Simulation summary

When Ir_6 on Si(111):CH3, one CH3 per outermost Si atom (most stable three-dimensional or standing geometry) is calculated with r2SCAN+rVV10, the shortest Ir-Ir bond length in the cluster is 2.30 Å, the shortest bond length to surface H is 1.94 Å, the cluster charge by Bader (QTAIM) partitioning is -0.09 e, the net spin magnetisation of the cluster by Hirshfeld partitioning is 5.8 μB and the binding energy of the cluster to the surface, relative to the free cluster in the same frozen geometry (positive if bound) is 1.34 eV.
We ran r2SCAN+rVV10 on a 5-atom iridium nucleus on the surface of monolayer MoTe2 (most stable three-dimensional or standing geometry) and found that its shortest Ir-Ir bond length in the cluster is 2.40 Å, its shortest bond length to surface Te is 2.47 Å, its cluster charge by Bader (QTAIM) partitioning is -1.06 e, its net spin magnetisation of the cluster by Hirshfeld partitioning is 0.7 μB and its binding energy of the cluster to the surface, relative to the free cluster in the same frozen geometry (positive if bound) is 7.20 eV.
We ran r2SCAN+rVV10 on 4 Ir atoms clustered on an α-cristobalite SiO2(101) surface having 4.9 single surface hydroxyls (one OH per Si) per nm² (most stable three-dimensional or standing geometry) and found that its shortest Ir-Ir bond length in the cluster is 2.28 Å, its shortest bond length to surface O is 2.12 Å, its cluster charge by Bader (QTAIM) partitioning is -0.03 e, its net spin magnetisation of the cluster by Hirshfeld partitioning is 2.0 μB and its binding energy of the cluster to the surface, relative to the free cluster in the same frozen geometry (positive if bound) is 2.04 eV.
We ran r2SCAN+rVV10 on a 6-atom Ir nanocluster on a single-layer 1T-PtSe2 nanosheet (most stable three-dimensional or standing geometry) and found that its shortest Ir-Ir bond length in the cluster is 2.44 Å, its shortest bond length to surface Se is 2.36 Å, its cluster charge by Bader (QTAIM) partitioning is 0.19 e, its net spin magnetisation of the cluster by Hirshfeld partitioning is 0.8 μB and its binding energy of the cluster to the surface, relative to the free cluster in the same frozen geometry (positive if bound) is 8.09 eV.
When the clean AlN(10-10) surface with an adsorbed Ir_3 cluster (most stable of the structures adsorbed flat) is calculated with r2SCAN+rVV10, the shortest Ir-Ir bond length in the cluster is 2.40 Å, the shortest bond length to surface N is 2.03 Å, the cluster charge by Bader (QTAIM) partitioning is -1.06 e, the net spin magnetisation of the cluster by Hirshfeld partitioning is 2.6 μB and the binding energy of the cluster to the surface, relative to the free cluster in the same frozen geometry (positive if bound) is 8.71 eV.
When an adsorbed Ir 4-mer on clean rutile-type TiO2(110) (most stable of the structures adsorbed flat) is calculated with r2SCAN+rVV10 (remark: depends on the slab's thickness), the shortest Ir-Ir bond length in the cluster is 2.34 Å, the shortest bond length to surface O is 2.14 Å, the cluster charge by Bader (QTAIM) partitioning is 0.72 e, the net spin magnetisation of the cluster by Hirshfeld partitioning is 0.2 μB and the binding energy of the cluster to the surface, relative to the free cluster in the same frozen geometry (positive if bound) is 5.88 eV.
We ran r2SCAN+rVV10 on a 3-atom Ir cluster on hydroxylated monoclinic HfO2(-111), with 2.3 terminal OH and 2.3 bridging OH per nm² (lowest-energy isomer located, incl. any surface reaction) (remark: may include a change of the surface itself; it reacts with the surface, and a lower structure may well be missing) and found that its shortest Ir-Ir bond length in the cluster is 2.42 Å, its shortest bond length to surface O is 1.86 Å, its cluster charge by Bader (QTAIM) partitioning is -0.27 e, its net spin magnetisation of the cluster by Hirshfeld partitioning is 2.5 μB and its binding energy of the cluster to the surface, relative to the free cluster in the same frozen geometry (positive if bound) is 6.29 eV.
We ran r2SCAN+rVV10 on a 3-atom iridium nucleus on the surface of monolayer MoSe2 (most stable of the structures adsorbed flat) (remark: the flat form isn't level) and found that its shortest Ir-Ir bond length in the cluster is 2.39 Å, its shortest bond length to surface Se is 2.32 Å, its cluster charge by Bader (QTAIM) partitioning is -0.12 e, its net spin magnetisation of the cluster by Hirshfeld partitioning is 0.9 μB and its binding energy of the cluster to the surface, relative to the free cluster in the same frozen geometry (positive if bound) is 3.67 eV.
We ran r2SCAN+rVV10 on a 3-atom Ir cluster on bare α-Al2O3(0001) (lowest flat-lying form) (remark: the flat form isn't level) and found that its shortest Ir-Ir bond length in the cluster is 2.29 Å, its shortest bond length to surface O is 2.10 Å, its cluster charge by Bader (QTAIM) partitioning is -0.41 e, its net spin magnetisation of the cluster by Hirshfeld partitioning is 3.0 μB and its binding energy of the cluster to the surface, relative to the free cluster in the same frozen geometry (positive if bound) is 5.12 eV.
We ran r2SCAN+rVV10 on a 6-atom Ir cluster on bare TiN(100) (lowest flat-lying form) and found that its shortest Ir-Ir bond length in the cluster is 2.51 Å, its shortest bond length to surface N is 2.02 Å, its cluster charge by Bader (QTAIM) partitioning is -2.04 e, its net spin magnetisation of the cluster by Hirshfeld partitioning is 0.0 μB and its binding energy of the cluster to the surface, relative to the free cluster in the same frozen geometry (positive if bound) is 15.29 eV.
We ran r2SCAN+rVV10 on a 5-atom iridium nucleus on the surface of monolayer MoS2 (most stable of the structures adsorbed flat) (remark: the flat form isn't level) and found that its shortest Ir-Ir bond length in the cluster is 2.49 Å, its shortest bond length to surface S is 2.17 Å, its cluster charge by Bader (QTAIM) partitioning is 0.34 e, its net spin magnetisation of the cluster by Hirshfeld partitioning is 2.6 μB and its binding energy of the cluster to the surface, relative to the free cluster in the same frozen geometry (positive if bound) is 6.66 eV.
When iridium cluster containing 5 atoms, supported on tantalum(110) (most stable of the structures adsorbed flat) is calculated with r2SCAN+rVV10, the shortest Ir-Ir bond length in the cluster is 2.79 Å, the shortest bond length to surface Ta is 2.45 Å, the cluster charge by Bader (QTAIM) partitioning is -5.00 e, the net spin magnetisation of the cluster by Hirshfeld partitioning is 0.0 μB and the binding energy of the cluster to the surface, relative to the free cluster in the same frozen geometry (positive if bound) is 32.76 eV.